Calculated properties

crystal  case  functional  remark  result
the aqueous cleavage of the Si-Si bond of Si(SiH3)F2-SiH3 (a cluster model of silicon) by F⁻  4 further explicit waters, etchant at 1 mol/L, associative path  ωB97M-V/SMD//B3LYP-D4  this method missed its lab check  Gibbs energy of the reactant complex relative to the separated reactants (25 °C) 20.2 kJ/mol; Gibbs energy of the first intermediate relative to the separated reactants (adduct, 25 °C) -14.6 kJ/mol; Gibbs energy of the second intermediate relative to the separated reactants (with the bond broken and a new group on the center, 25 °C) 39.7 kJ/mol; Gibbs energy of the third transition state relative to the separated reactants (Si-O forms and 2 H transfers, 25 °C) 46.9 kJ/mol; Gibbs energy of the product complex relative to the separated reactants (25 °C) -138.3 kJ/mol
the aqueous cleavage of the Si-N bond of Si(NH2)3-NH2 (a cluster model of silicon nitride) by F⁻  2 further explicit waters, etchant at 1 mol/L, associative path  PBE0-D3(BJ)/SMD//B3LYP-D4  this method missed its lab check  Gibbs energy of the reactant complex relative to the separated reactants (25 °C) 24.6 kJ/mol; Gibbs energy of the first transition state relative to the separated reactants (Si-F forms, 25 °C) 69.9 kJ/mol; Gibbs energy of the first intermediate relative to the separated reactants (adduct, 25 °C) 45.7 kJ/mol; Gibbs energy of the second transition state relative to the separated reactants (H transfer, 25 °C) 42.7 kJ/mol; Gibbs energy of the second intermediate relative to the separated reactants (adduct, 25 °C) 37.2 kJ/mol; Gibbs energy of the third transition state relative to the separated reactants (Si-N breaks, 25 °C) 64.7 kJ/mol
Si-H bond scission in Si(OSiH3)(SiH3)2-H by water, helped by H3PO4, in aqueous solution (cluster model of native silicon oxide)  1 M etchant, 3 more waters treated explicitly, associative channel  LC-ωPBE-D3(BJ)/SMD//B3LYP-D4  this method missed its lab check  Gibbs energy of the reactant complex relative to the separated reactants (25 °C) 21.3 kJ/mol; Gibbs energy of the first transition state relative to the separated reactants (Si-O forms, 25 °C) 87.2 kJ/mol; Gibbs energy of the first intermediate relative to the separated reactants (adduct, 25 °C) 78.4 kJ/mol; Gibbs energy of the second intermediate relative to the separated reactants (adduct, 25 °C) 90.2 kJ/mol; Gibbs energy of the third transition state relative to the separated reactants (Si-H breaks and 2 H transfers, 25 °C) 97.8 kJ/mol; Gibbs energy of the product complex relative to the separated reactants (25 °C) -41.9 kJ/mol
the aqueous oxidation of the Si-Si bond of Si(OH)3-Si(GeH3)3 (a cluster model of SiGe) by peracetic acid  3 further explicit waters, etchant at 1 mol/L, multistep oxidation  r2SCAN-D4/SMD//B3LYP-D4  this method missed its lab check  Gibbs energy of the reactant complex relative to the separated reactants (25 °C) 8.7 kJ/mol; Gibbs energy of the first transition state relative to the separated reactants (Si-O forms and H transfer, 25 °C) 62.0 kJ/mol; Gibbs energy of the first intermediate relative to the separated reactants (adduct, 25 °C) 43.5 kJ/mol; Gibbs energy of the second intermediate relative to the separated reactants (adduct, 25 °C) 35.5 kJ/mol; Gibbs energy of the third transition state relative to the separated reactants (Si-O forms, Si-Si breaks, O-O breaks and H transfer, 25 °C) 29.4 kJ/mol; Gibbs energy of the product complex relative to the separated reactants (25 °C) -494.5 kJ/mol
aqueous-phase Si-N cleavage by HF + H3PO4 in Si(NH2)(OH)2-NHSiH3 (SiN cluster model)  reactants plus 3 explicit H2O, preformed etchant complex conc. 1 M, associative mechanism  r2SCAN-D4/SMD//B3LYP-D4  this method missed its lab check  Gibbs energy of the reactant complex relative to the separated reactants (25 °C) -23.9 kJ/mol; Gibbs energy of the first transition state relative to the separated reactants (Si-O forms, 25 °C) 2.9 kJ/mol; Gibbs energy of the first intermediate relative to the separated reactants (adduct, 25 °C) -20.3 kJ/mol; Gibbs energy of the second transition state relative to the separated reactants (H transfer, 25 °C) -17.1 kJ/mol; Gibbs energy of the second intermediate relative to the separated reactants (adduct, 25 °C) -44.4 kJ/mol; Gibbs energy of the third transition state relative to the separated reactants (Si-F forms and H transfer, 25 °C) -7.6 kJ/mol
cleavage of the Si–Ge bond by HF in water for the SiH2(GeH3)-GeH3 cluster model of SiGe  1 M etchant, 2 more waters treated explicitly, associative channel  ωB97M-V/C-PCM//B3LYP-D4  this method missed its lab check  Gibbs energy of the reactant complex relative to the separated reactants (25 °C) 39.3 kJ/mol; Gibbs energy of the first transition state relative to the separated reactants (Si-F forms and 2 H transfers, 25 °C) 128.2 kJ/mol; Gibbs energy of the intermediate relative to the separated reactants (adduct, 25 °C) 122.8 kJ/mol; Gibbs energy of the second transition state relative to the separated reactants (Si-Ge breaks and H transfer, 25 °C) 128.9 kJ/mol; Gibbs energy of the product complex relative to the separated reactants (25 °C) -34.3 kJ/mol
aqueous cleavage of the Si-Si bond of Si(OH)3-SiH2CH3 (a cluster model of carbon-doped silicon) by HF  1 M etchant, 3 more waters treated explicitly, associative channel  PBE0-D3(BJ)/SMD//B3LYP-D4  this method missed its lab check  Gibbs energy of the reactant complex relative to the separated reactants (25 °C) 14.1 kJ/mol; Gibbs energy of the first transition state relative to the separated reactants (Si-F forms, 25 °C) 60.0 kJ/mol; Gibbs energy of the intermediate relative to the separated reactants (adduct, 25 °C) 53.1 kJ/mol; Gibbs energy of the second transition state relative to the separated reactants (Si-Si breaks and 3 H transfers, 25 °C) 103.0 kJ/mol; Gibbs energy of the product complex relative to the separated reactants (25 °C) -99.2 kJ/mol
aqueous-phase In–O bond scission by HF2⁻ in the indium silicate model cluster [In(OH)3-OSi(OH)3]⁻  3 additional explicit water molecules, 1 M etchant, pathway in which the metal first binds the incoming group  PBE0-D3(BJ)/SMD//B3LYP-D4  this method missed its lab check; continuum solvation is poor at so high a charge; includes the metal's uptake of water; the metal may hold too few waters; forms with a further bridge, which can be much lower, were left out  Gibbs energy of the reactant complex relative to the separated reactants (25 °C) -7.0 kJ/mol; Gibbs energy of the third transition state relative to the separated reactants (In-O breaks and 2 H transfers, 25 °C) 1.0 kJ/mol